| Formula | Symmetry | Theory | Vibrational contribution to the free energy at 50 K [meV atom⁻¹] | Vibrational contribution to the free energy at 100 K [meV atom⁻¹] | Vibrational contribution to the free energy at 200 K [meV atom⁻¹] | Vibrational contribution to the free energy at 298 K [meV atom⁻¹] | Vibrational contribution to the free energy at 600 K [meV atom⁻¹] | Vibrational contribution to the free energy at 1000 K [meV atom⁻¹] |
|---|---|---|---|---|---|---|---|---|
| SrGeMoO5 | C2/c, #15 | r²SCAN+U | 66 | 65 | 55 | 38 | -50 | -223 |
| Hg3VS2F6 | C2/m, #12 | r²SCAN+U+rVV10 | 43 | 38 | 19 | -9 | -136 | -362 |
| CaMgAg | Pnma, #62 | r²SCAN | 24 | 19 | -4 | -39 | -188 | -447 |
| Cs4Cu3F10 | C2, #5 | r²SCAN | 35 | 31 | 10 | -20 | -156 | -394 |
| double perovskite Ba2NiWO6 | - | r²SCAN+U | 58 | 56 | 45 | 25 | -73 | -258 |
| LiInP2O7 | P2_1, #4 | r²SCAN | 92 | 91 | 84 | 70 | -3 | -150 |
| BaY2Ge3O10 | P2_1/m, #11 | r²SCAN | 68 | 66 | 55 | 37 | -54 | -230 |
| K2Cu3P4O12F4 | P2_1/c, #14 | r²SCAN | 81 | 79 | 68 | 50 | -38 | -206 |
| ZrNiP2 | P4/nmm, #129 | r²SCAN | 43 | 41 | 29 | 7 | -102 | -304 |
| In2CrTeO8 | Cmmm, #65 | r²SCAN | 71 | 70 | 62 | 47 | -34 | -196 |
| CuCr3O8 | C2/m, #12 | r²SCAN+U | 75 | 74 | 65 | 50 | -31 | -193 |
| BiInS2 | R-3m, #166 | r²SCAN+rVV10 | 20 | 12 | -16 | -56 | -224 | -506 |
| K2CaZrSe4 | P2/m, #10 | r²SCAN+rVV10 | 25 | 21 | -2 | -35 | -182 | -436 |
| La3YO6 | R-3, #148 | r²SCAN | 50 | 48 | 36 | 15 | -88 | -283 |
| Nb3S4 | P63/m | r²SCAN | 46 | 44 | 32 | 10 | -96 | -295 |
| PdSnF6 | R-3, #148 | r²SCAN | 50 | 48 | 34 | 12 | -96 | -296 |
| Rb2MoO3(SeO3) | Pnma, #62 | r²SCAN | 59 | 55 | 39 | 14 | -99 | -303 |
| He | Fm-3m, #225 | r²SCAN+rVV10 | -17 | -52 | -140 | -239 | -590 | -1115 |
| CaYAgSe3 | P2_1/m, #11 | r²SCAN | 23 | 17 | -7 | -43 | -197 | -462 |
| cubic YOF | F-43m, #216 | r²SCAN | 57 | 55 | 47 | 30 | -61 | -238 |
| Gd3InO6 | Cmc2_1, #36 | r²SCAN | 54 | 52 | 40 | 20 | -80 | -270 |
| Ag3Bi3SnS8 | R-3m | r²SCAN | 25 | 18 | -7 | -44 | -199 | -465 |
| PrV2O6(IO3) | Pbcm, #57 | r²SCAN | 70 | 69 | 58 | 40 | -49 | -223 |
| MgSeO4 | Cmce, #64 | r²SCAN | 76 | 74 | 65 | 49 | -34 | -198 |
| KCdSb | P4/nmm | r²SCAN+rVV10 | 16 | 9 | -22 | -64 | -239 | -531 |
| FeB-type ZrGe | - | r²SCAN | 33 | 30 | 14 | -14 | -140 | -366 |
| Ga2(HPO3)3 | P63/m | r²SCAN | 123 | 122 | 115 | 103 | 38 | -95 |
| Sn(SCN)2 | P-1, #2 | r²SCAN+rVV10 | 83 | 78 | 61 | 36 | -76 | -277 |
| Cs2B6H6 | Fm-3m | r²SCAN | 157 | 154 | 144 | 130 | 62 | -70 |
| Na2CrTi2Se6 | P-1, #2 | r²SCAN | 29 | 25 | 5 | -26 | -163 | -405 |
| Ca2GaAlO5 | Ima2 | r²SCAN | 69 | 68 | 61 | 46 | -34 | -195 |
| SmTaO4 | P2/c | r²SCAN | 66 | 65 | 55 | 38 | -50 | -223 |